Calculated properties

| compound | symmetry | system | method | remark | result |
|---|---|---|---|---|---|
| a-InGaO (In:Ga = 1:2) | - | Ga atom (bonded to 4 O; 3.68 Å from the defect) at an O vacancy with one H 3.4 Å away (charge +1; as H on metal; the missing O was bonded to 1 In and 3 Ga; the metals nearest to the vacant site are Ga at 1.8 Å, Ga at 2.0 Å, Ga at 2.2 Å, In at 2.7 Å and Ga at 3.3 Å) | LAK on r²SCAN geometries | such values missed their lab check; a learned potential made the glass | ⁷¹Ga quadrupole coupling constant (C_Q) -16.7 MHz |
| a-InZnO (In:Zn = 1:2) | - | In atom (with a share of the trapped electrons; neighbours O at 2.09, 2.09, 2.10 and 2.20 Å; nearest metal In at 2.79 Å; 5.31 Å from the defect) at interstitial H (charge -1; as a hydroxyl; nearest metals Zn at 2.3 Å, Zn at 2.4 Å, In at 2.8 Å, Zn at 3.0 Å and In at 3.0 Å) | r²SCAN ΔSCF | not checked against measurements; a learned potential made the glass; it may ionize in a larger cell; metals trap two of the electrons, and in HSE06 such forms are almost never as stable as charge +1; without the cell's charged background, about 0.2 eV higher per unit of positive charge | In 3d core-level shift (CLS) from the mean In binding energy in the pristine film -0.28 eV |
| monoclinic HfO2 | P21/c | Ca on Hf's site next to Ta on Hf's site, charge 0, spin 1/2, about C1 symmetry, nucleus: Hf with 7 O at 2.04 to 2.26 Å, 3.98 Å from the atom with the most spin | r²SCAN on HSE06 geometries | this charge is never the stable one; the isotropic part lacks core polarization | ¹⁷⁷Hf Fermi contact hyperfine interaction 5.04 MHz; dipolar ¹⁷⁷Hf hyperfine coupling constant T (A∥ = a_iso + 2T) 3.39 MHz |
| (Sc, V) co-doped monoclinic Hf0.5Zr0.5O2 (P21/c) with 9.38% Sc and 9.38% V on the cation sites | - | stress-free, one quasi-random Hf13Zr13Sc3V3O64 cell | DFT (LDA) | not checked against measurements | min(apc, bpc, cpc) 5.031 Å; intermediate edge length of the pseudocubic cell 5.105 Å; max(apc, bpc, cpc) 5.230 Å |
| a-InZnO (In:Zn = 1:5) | - | Zn atom (bonded to 4 O at 1.92 to 2.07 Å), defect-free, quenched sample 3 | LAK on r²SCAN geometries | such values missed their lab check; a learned potential made the glass | C_Q (e²qQ/h) of ⁶⁷Zn 22.5 MHz |
| a-InZnO (In:Zn = 5:1) | - | In atom (with a share of the trapped electrons; neighbours O at 2.09, 2.11, 2.16 and 2.19 Å; nearest metal Zn at 2.98 Å; 2.12 Å from the defect) at an O vacancy (charge 0; the missing O was bonded to 3 In and 1 Zn; nearest metals In at 2.1 Å, Zn at 2.1 Å, In at 2.1 Å, In at 2.4 Å and In at 3.8 Å) | LAK ΔSCF on r²SCAN geometries | not checked against measurements; a learned potential made the glass; it may ionize in a larger cell | In 3d core-level shift (CLS) from the mean In binding energy in the pristine film -0.42 eV |
| cuprite Cu2O | - | Cu-site Mg (MgCu), net spin 0 μB at charge +1 and 1 μB at charge 0 | DFT-r2SCAN | it has rearranged away from the named sites; depends on the cell's size; such values missed their lab check | full width at half maximum of the emission band at 0 K for electron capture at charge +1 0.12 eV; emission FWHM at 0 K for hole capture in charge state 0 0.13 eV |
| a-InGaO (In:Ga = 1:5) | - | O atom (of a hydroxyl; neighbours Ga at 1.87 Å (which has 4 O), Ga at 1.99 Å (5 O); H at 0.969 Å; 0.97 Å from the defect) at interstitial H (charge +1; as a hydroxyl; nearest metals Ga at 2.4 Å, Ga at 2.5 Å, Ga at 2.6 Å, Ga at 3.0 Å and Ga at 3.4 Å) | LAK ΔSCF on r²SCAN geometries | a learned potential made the glass; without the cell's charged background, about 0.2 eV higher per unit of positive charge | O 1s core-level shift (CLS) from the mean O binding energy in the pristine film 1.96 eV |
| H transfer to the surface (CH2C* → CHC* + H*) on the Al-terminated Al3Ti(110) slab with a preadsorbed C layer of 10.7 atoms nm⁻² | - | 1.4 nm² cell | optB88-vdW//rev-vdW-DF2 | not checked against measurements; the surface itself rearranges; the layer rearranges into a lower form than its reference; the layer rearranges into a higher form than its reference, and a lower one may exist; the layer has a lower arrangement that the search missed; may include a further rebuilding of the surface | energy change of the surface reaction, each species adsorbed on its own -0.33 eV |
| non-crystalline In–Ga–Zn oxide with [In]:[Ga]:[Zn] = 5:1:6 | - | Zn atom (bonded to 4 O; 2.97 Å from the defect) at interstitial H (charge +1; as a hydroxyl; nearest metals In at 2.5 Å, In at 2.6 Å, In at 2.7 Å, Ga at 2.7 Å and Zn at 3.0 Å) | DFT-r2SCAN | not checked against measurements; a learned potential made the glass; without the cell's charged background, about 0.2 eV higher per unit of positive charge; with the core hole its sign may differ | initial-state Zn 1s core-level binding energy shift relative to the Zn average in the defect-free film -0.32 eV; change in the atom's initial-state Zn 1s binding energy on introducing the defect 0.05 eV |
| V_O–N complex near the Al2O3/4H-SiC(0001) interface | - | 0.8 Å into the amorphous Al2O3 from interface 1, the Si face, (0001), of 4H-SiC against Al2O3 | DFT-HSE06 | one site in one model; shallow levels aren't counted; includes a wider rearrangement of the stack | most stable defect charge state at the valence-band edge of 4H-SiC 0.00 e; stable charge state at the CBM of 4H-SiC -1 e |
| H/Ge(111) (1 ML, on-top sites) | - | ordered monolayer of the alkyne C20H38 (Ge-H* + R-C≡CH → Ge-CH=CHR*, R = octadecyl), 4.81 molecules per nm², 2 per cell | BEEF-vdW on rev-vdW-DF2 geometries | this kind of calculation missed its lab check; such changes were mostly too negative | coating-induced vacuum level shift without band bending -1.09 eV |
| baddeleyite (ZrO2) | - | O-site F paired with Zr-site Ti (FO–TiZr), charge +1, on the O site with 3 Zr at 2.05 to 2.16 Å | DFT-r2SCAN | such values missed their lab check, which had only other elements | Zr 3d EB(defective) − EB(pristine) in the initial-state picture for an atom 2.8 Å from the defect centre 0.36 eV; Zr 3d EB(defective) − EB(pristine) in the initial-state picture for an atom 3.2 Å from the defect centre 0.44 eV; Zr 3d EB(defective) − EB(pristine) in the initial-state picture for an atom 3.8 Å from the defect centre 0.30 eV; Zr 3d EB(defective) − EB(pristine) in the initial-state picture for an atom 4.4 Å from the defect centre 0.07 eV |
| a-GaZnO (Ga:Zn = 5:1) | - | O atom (of a hydroxyl; neighbours Ga at 1.89 Å (which has 4 O), Ga at 1.90 Å (4 O); H at 0.991 Å; 0.99 Å from the defect) at interstitial H (charge +1; as a hydroxyl; nearest metals Ga at 2.4 Å, Ga at 2.5 Å, Ga at 2.7 Å, Ga at 3.1 Å and Ga at 3.4 Å), 1 eV broadening, energy scale calibrated to ZnO's measured peak | r²SCAN with a full core hole | such values missed their lab check; a learned potential made the glass; includes a lasting rearrangement of the glass | O K-edge absorption onset at a cross section of 0.25 Mb 534.39 eV; normalized first moment of the O K-edge XAS spectrum over 528–548 eV 539.67 eV; energy of the 1st of 3 peaks in the oxygen K-edge X-ray absorption spectrum 536.1 eV; O K-edge absorption peak energy (2nd of 3 peaks) 538.8 eV; O K-edge XAS peak energy E_peak (3rd of 3) 543.8 eV |
| 4H-SiC | P63mc | Ca on Si's site, 4H polytype, charge -1, spin 1/2, on the quasi-cubic site of Si, about Cs symmetry, nucleus: Si with 4 C at 1.85 to 1.89 Å, 4.44 Å from the atom with the most spin, mean of 2 alike | DFT-HSE06 | - | net spin within the atom's Voronoi cell 0.010 electrons; p-orbital spin population in the atom's PAW sphere 0.006 electrons; integrated d spin density inside the atomic PAW sphere 0.002 electrons |
| O_i near the SiO2/Si0.75Ge0.25(001) interface, Si0.75Ge0.25 strained to Si | - | 1.9 Å into the amorphous SiO2 from interface 1, bonded to 1 Ge + 2 Si at charge +1, bonded to 2 Si at charge -2, Fermi level at the VBM of Si0.75Ge0.25, against O2 molecules | DFT-r2SCAN | one site in one model; its depth differs with its charge; not checked against measurements | defect formation energy E_f for q = +1 -2.69 eV |
| cubic Y2O3 | - | O-site N paired with interstitial H (N_O–H_i), charge -1, spin 1/2, about C1 symmetry, nucleus: Y with 6 O at 2.27 to 2.35 Å, 3.76 Å from the atom with the most spin | DFT-HSE06 | hardly checked against measurements for such a metal; this charge is never the stable one; the orbital term is left out, and may be large; the isotropic part lacks core polarization | ⁸⁹Y principal hyperfine coupling constant (smallest in magnitude) -30.5 MHz; intermediate-magnitude principal component of A(⁸⁹Y) -30.5 MHz; largest-magnitude principal value of the ⁸⁹Y hyperfine tensor -35.1 MHz |
| sapphire (Al2O3) | - | Al-site C paired with an O vacancy (CAl–VO), net spin 0 μB at charge +1 and 1 μB at charge 0, in a metastable form at charge 0 | DFT-r2SCAN | one charge is never the lowest (negative U) | mass-weighted displacement ΔQ between charge states +1 and 0 1.44 amu^½ Å; maximum atomic displacement between charge states +1 and 0 0.16 Å |
| the gas-phase abstraction Si(CH3)3(N(CH3)2) + NH2 → Si(CH3)3(N(CH2)(CH3)) + NH3 | - | - | CCSD(T)//ωB97X-D3(BJ) | - | ΔrH(298 K) -66.7 kJ/mol |
| the gas-phase abstraction Cu(hfac)(vtms) + OH → Cu(Si(CH2)(CH3)2(CHCH2))(hfac) + H2O | - | hfac: hexafluoroacetylacetonate, vtms: vinyltrimethylsilane, SiC5H12 | PW6B95-D3(BJ)//ωB97X-D3(BJ) | the same calculation in ωB97M-V missed its lab check on activation energies | ΔH‡(298 K) relative to separated reactants on the doublet surface -37.0 kJ/mol |
| ZnSe (F-43m) with P on 6.25% of the Se sites (1.4×10²¹ cm⁻³) | - | periodic array of neutral dopants, at the undoped r2SCAN lattice, no spin-orbit coupling | TASK on r²SCAN geometries | not checked against measurements | dopant scattering strength for holes 0.21 eV from the band edge at scattering vector 0.78 Å⁻¹, as rms matrix element times cell volume 110 eV Å³ |
| cleavage of Si2H6* into SiH3SiH2* and H* on the (111) face of Ni/Si-terminated NiSi predosed with 1.3 iPr-amd per square nanometre | - | 1.54 nm² cell, iPr-amd: N,N'-diisopropylacetamidinate | harmonic transition-state theory on RPBE//rev-vdW-DF2 | the layer rearranges into a higher form than its reference, and a lower one may exist; the barrier may be far too high, as the top wasn't joined to the reactant; no saddle, as the path falls straight to the products | log10 of the reverse rate constant in s⁻¹ at 300 °C, per site at unit coverages 1.1 |
| Ru(0001) with a quarter monolayer of atomic oxygen adsorbed at hcp hollows in a (2×2) arrangement | - | C atom (bonded to 3 H and C; C-C 1.53 Å; one of 3 alike) of intact adsorbed Hf(NEtMe)4, coverage 0.57 per nm² | RPBE ΔSCF on r²SCAN+rVV10 geometries | not checked against measurements; the hole is probably overscreened in this small cell; a charge-transfer final state, so the main line may lie higher | core-level C 1s binding-energy shift (relative to C bonded to 3 H and C in gaseous Hf(NEtMe)4, after adding the adsorbate-free surface's work function) 0.64 eV |
| C1 Hf1 | Fm-3m, No. 225 | vacancy-mediated Mn diffusion, on Hf's site, paired with a vacancy of Hf | optB86b-vdW on r²SCAN geometries | the same calculation in r2SCAN missed its lab check; a lower path may be missing | activation energy for diffusion with a frozen-in vacancy concentration 3.80 eV |